- Sc(SO₄)Cl [P4/nmm, tetragonal]: HSE calculated band gap Eg 5.88 eV
- inverse spinel magnesium gallate [Imma, orthorhombic]: r²SCAN me* 0.29 m₀
- AgCu₅S₄ [P-4, tetragonal]: r²SCAN V/N 16.1 Å3/atom
- BaIr₂BP [I4mm, tetragonal]: r²SCAN crystallographic density Dx 9.99 g cm⁻³, cohesion energy 5.97 eV per atom, Fermi-level density of states 0.235 per eV per atom
- Li₇Cr₂O₆F₃ [C2/m, monoclinic]: r²SCAN formation energy -2.56 eV per atom
- LiOH [P4/nmm]: the Bethe-Salpeter equation (on r²SCAN's bands) S1 exciton binding energy (BSE) 1.491 eV, first bright exciton energy above S1 0.000 meV, splitting between the lowest singlet and the first non-dark singlet 0.000 meV, total oscillator strength per unit volume of the lowest-energy bright exciton 5.14 per nm³, polarization-maximized oscillator strength of the lowest bright excitonic transition 7.7 per nm³, E(S1) − E(T1) 266.4 meV
- InGaSe2 [R3m]: r²SCAN+rVV10 effective hole mass mh* along the direction of largest mass 1.67 m₀, splitting between the top two valence bands at the VBM 0.97 eV, smallest vertical gap to the next band up among states near the conduction band edge 1.80 eV, minimum energy spacing between the highest and second-highest valence bands near the band edge 0.88 eV, averaged effective mass of the heavier carrier type (electron or hole) 0.33 m₀
- 3R-molybdenum disulphide: derived from perturbation theory for the dielectric response (r²SCAN) greatest of the three principal refractive indices 3.85, average Born effective charge of Mo -0.74 e
- C14 Laves phase Na₂Ba: r²SCAN, from the optical spectrum plasma frequency of the Drude term 2.24 eV
- Mg2ZnGa2 [Fdd2], wavelength: 250, thickness: 10: GGA-PBEsol lowest principal plasma energy 5.78 eV, Ep,mid/Ep,max of the three principal plasma energies 0.87, power reflection coefficient at 250 nm 82 %, −ε1/ε2 at 250 nm 3.27, CIELAB lightness 93, color coordinate a* 0.00
- Sc3Ni2As3 [Imm2]: r²SCAN+rVV10 V/N 17.3 Å3/atom
- Zn2(SeO3)Cl2 [Pccn]: HSE calculated band gap Eg 5.67 eV
- monoclinic potassium hexabromotellurate [P2₁/c, monoclinic]: r²SCAN+rVV10 net magnetic moment μ 0.00 Bohr magnetons per atom
- AgI₃ [Cm, monoclinic]: r²SCAN+rVV10 formation energy -0.11 eV per atom
- Re₄OsAl₄ [I4/mmm, tetragonal]: r²SCAN TDDFT absorption depth at 30.4 nm 44.7 nm, TDDFT absorption depth at 58.4 nm 7.6 nm, R(30.4 nm) from TDDFT 0.36 %, R(58.4 nm) from TDDFT 26.2 %
- CuTh₂Te₆ [Pm, monoclinic]: r²SCAN+rVV10, from the Fermi surface direction-averaged plasma frequency 3.82 eV
- Sc₃InO [Pm-3m, cubic]: GGA-PBEsol crystallographic density Dx 5.20 g cm⁻³, Fermi-level density of states 0.62 per eV per atom
- Pd₅SnSi [P4/mmm, tetragonal]: r²SCAN formation energy -0.61 eV per atom
- TlBaI3 [Cmcm]: r²SCAN+rVV10 V/N 45.8 Å3/atom
- KNbO₂ [P6₃/mmc, hexagonal]: r²SCAN electron DOS mass 3.41 m₀, smallest principal value of the conduction-band effective mass tensor 0.49 m₀, vertical energy gap from the conduction band edge to the next band up 0.00 eV, m*_DOS,h 0.72 m₀, hole effective mass in the lightest direction 0.49 m₀, effective hole mass mh* along the direction of largest mass 1.84 m₀
- ScHgH [P4/nmm]: r²SCAN bulk resistivity at room temperature 60.0 uOhm cm
- ScRh₄Ir [C2/m, monoclinic]: r²SCAN bandwidth of hyperbolic dispersion 0.00 eV, chroma in the L*a*b* color space 3, CIELAB lightness 87, color coordinate a* 0.00, b* (yellowness/blueness) 3, lowest principal plasma energy 3.81 eV
- calcite-type aluminum orthoborate [R-3c, rhombohedral]: GGA-PBEsol net magnetic moment μ 0.00 Bohr magnetons per atom
- Ba₃Pb₆As₄S₁₅ [R3m, rhombohedral]: r²SCAN+rVV10 (remark: without LO-TO splitting) maximum zone-center phonon frequency (no LO-TO splitting) 364 cm-1